Calculated properties

MgCd$_{4}$Te$_{5}$ (space group I$\bar{4}$m2), biaxially strained by -2% in the (001) plane
functional: HSE06
frequency of the lowest Γ-point optical mode (negative values denote imaginary frequencies): 29.64 cm⁻¹

CaAcGaO$_{4}$ (space group I4mm)
functional: MACE-MPA-0 (machine-learned potential)
bulk modulus B: 131 GPa

ZnInAl3 (space group Cm)
functional: r2SCAN
DOS near E$_{F}$ (about ±0.2 eV): 0.391 states/eV per atom
arithmetic mean of the Voigt and Reuss shear moduli: 8.16 GPa
E$_{VRH}$: 23.44 GPa
Poisson's ratio from the Hill-averaged bulk and shear moduli: 0.437
polycrystalline longitudinal sound velocity: 4.017 km/s
transverse elastic wave velocity in the polycrystal: 1.346 km/s

LaRh2B2N (space group I4/mmm)
functional: WC
DOS near E$_{F}$ (about ±0.2 eV): 0.174 states/eV per atom

zinc hexafluorozirconate (space group R$\bar{3}$), +1.6% strain applied along the [0001] axis
functional: r2SCAN
static ε$_{r}$: 6.8

TiTaNb$_{2}$ (space group F$\bar{4}$3m)
functional: PBEsol
C$_{44}$: 30.34 GPa
Poisson's ratio from the Hill-averaged bulk and shear moduli: 0.410
polycrystalline longitudinal sound velocity: 4.635 km/s
transverse elastic wave velocity in the polycrystal: 1.813 km/s
Debye temperature from elastic constants: 237.0 K

Zn$_{3}$InGaS$_{6}$ (space group R3m)
functional: MACE-MPA-0 (machine-learned potential)
C$_{44}$: 20.85 GPa
Poisson's ratio from the Hill-averaged bulk and shear moduli: 0.325
polycrystalline longitudinal sound velocity: 4.752 km/s
transverse elastic wave velocity in the polycrystal: 2.419 km/s
Debye temperature from elastic constants: 291.4 K

Mg$_{3}$CdO$_{4}$ (space group C2/m)
functional: r2SCAN
electron effective mass: 0.32 m₀

TiV$_{2}$C$_{2}$ (space group R$\bar{3}$m)
functional: OFR2
theoretical band gap E$_{g}$: 0.00 eV

Sc$_{2}$InGa$_{2}$N$_{5}$ (space group C2/m)
functional: r2SCAN+D3(BJ)-ATM
remark: doubtful
hole conductivity effective mass (directional harmonic mean): 0.536 m₀

CaMg2WO6 (space group R3)
functional: r2SCAN+D3(BJ)
average ε$_{∞}$: 3.834
n$_{avg}$ (long-wavelength limit, mean over directions): 1.958
n$_{e}$ − n$_{o}$: -0.037

Ta2NbOs3Rh6 (space group C2/m)
functional: RPA@r2SCAN
formation energy: -0.43 eV atom⁻¹

IrRhPt10 (space group I4/mmm), at 1.5 GPa
functional: LDA (VWN)
DOS near E$_{F}$ (about ±0.4 eV): 1.475 states/eV per atom

HfTiMoAg (space group P4mm)
functional: rSCAN
remark: doubtful: it includes the strain energy of another functional's geometry
formation energy: -0.10 eV atom⁻¹

IrCoAl$_{2}$ (space group Fm$\bar{3}$m), at the lattice parameters of IrRhAl$_{2}$
functional: HSE06
DOS near E$_{F}$ (about ±0.2 eV): 0.282 states/eV per atom
near-E$_{F}$ spin polarization: -1.14 %
maximum atom-resolved spin moment: 1.456 μB

LiTaIrIn (space group F$\bar{4}$3m)
functional: PET-OMat-S (machine-learned potential)
remark: without LO-TO splitting
ω$_{max}$(Γ): 393 cm⁻¹